Sr2CaIn2As4 in C2/m, monoclinic, mobile electrons; r²SCAN with spin–orbit coupling (remark: The undoped crystal's own electrons and holes change the coefficient by 10 μV/K or more up to 10¹⁸ per cm³ at 600 K and up to 10¹⁹ at 900 K, and the second set's often at heavier doping and lower temperature too. Those values hang on the gap, and on giving electrons and holes the same relaxation time. r2SCAN usually makes a gap too narrow. HSE06 gives these bands a gap of 0.73 eV); Seebeck coefficient at 600 K and a carrier concentration of 1e+18 cm⁻³: -385 μV K⁻¹; Seebeck coefficient at 600 K and a carrier concentration of 1e+19 cm⁻³: -315 μV K⁻¹; Seebeck coefficient at 600 K and a carrier concentration of 1e+20 cm⁻³: -158 μV K⁻¹; Seebeck coefficient at 600 K and a carrier concentration of 1e+21 cm⁻³: -44 μV K⁻¹
Ce2AuP2O in P-1, at 300 K; r2SCAN meta-GGA; phonon thermal conductivity in the a direction inside one 100 nm grain: 2.9 W/(m K); b-axis lattice thermal conductivity of a single 100 nm grain: 1.5 W/(m K); intragrain lattice thermal conductivity along c for a grain size of 100 nm: 1.3 W/(m K)
Ta2O5 in Cm, electrons; HSE06 with spin–orbit coupling; peak relaxation-time-normalized power factor at 300 K: 8.4 ×10¹⁰ W/(m K² s); peak relaxation-time-normalized power factor at 600 K: 12 ×10¹⁰ W/(m K² s); peak relaxation-time-normalized power factor at 900 K: 13 ×10¹⁰ W/(m K² s)
Mn3Cr2Si3O12 garnet; r²SCAN+U; E_f: -2.63 eV atom⁻¹